* triclinic ordered CdSi0.5Ge0.5P1.5As0.5 (P1, #1): HSE06 computed energy gap 1.95 eV
* tetragonal Sn2SiGe3 (I-4m2, #119), (100) slab, H-terminated 4.2 Å slab: HSE06 computed energy gap 1.81 eV